In5Pt (I4/mcm)
functional: r2SCAN
remark: doubtful
density of states within about 0.4 eV of the Fermi level: 0.223 states/eV per atom

ZnCo3C (R-3m)
functional: PBEsol
density of states within about 0.4 eV of the Fermi level: 0.976 states/eV per atom
spin polarisation near the Fermi level: -28.31 %
largest spin moment on one atom: 0.366 μB

In6BiSb2Se3 (C2/m)
functional: PBEsol
density of states within about 0.4 eV of the Fermi level: 0.338 states/eV per atom
shear modulus (Hill average): 26.46 GPa
Young's modulus (Hill average): 68.82 GPa
highest zone-centre vibration of the computed cell: 163.9 cm⁻¹
Poisson's ratio (Hill average): 0.300
longitudinal speed of sound in a polycrystal: 3.576 km/s

RuW5Ta6 (Immm)
functional: HSE06
density of states within about 0.4 eV of the Fermi level: 0.486 states/eV per atom

AgPt2Mo9 (P2/m), neutral silver-on-platinum antisite defect, 24-atom cell
functional: MS-B86bl
density of states within about 0.4 eV of the Fermi level: 0.729 states/eV per atom

Al3Pt2 (P-3m1), scandium incorporated on the aluminum sublattice (6-fold site), 1 in 18
functional: PBEsol
density of states within about 0.4 eV of the Fermi level: 0.216 states/eV per atom

Nb3Mo (Fm-3m), neutral Mo vacancy, 32-atom cell
functional: MS-B86bl
density of states within about 0.4 eV of the Fermi level: 1.128 states/eV per atom

WUB4 (Cmmm), neutral vacant boron site (site 1 of 3), 24-atom cell
functional: PBEsol
density of states within about 0.4 eV of the Fermi level: 0.913 states/eV per atom
spin polarisation near the Fermi level: 10.87 %
largest spin moment on one atom: 0.467 μB

Y8CN3 (R-3m), neutral C vacancy, 48-atom cell
functional: r2SCAN
density of states within about 0.4 eV of the Fermi level: 0.750 states/eV per atom

CrMnPd6 (P4/mmm), Re substituting for Mn, 1 in 4
functional: r2SCAN
density of states within about 0.4 eV of the Fermi level: 0.991 states/eV per atom
spin polarisation near the Fermi level: 31.96 %
net spin moment of the cell: 27.1 μB
largest spin moment on one atom: 4.332 μB

SnZn8Au6 (R-3)
functional: PBEsol
density of states within about 0.4 eV of the Fermi level: 0.259 states/eV per atom

InNiNb4C2 (P-6m2), platinum incorporated on the nickel sublattice, 1 in 4
functional: r2SCAN
density of states within about 0.4 eV of the Fermi level: 0.469 states/eV per atom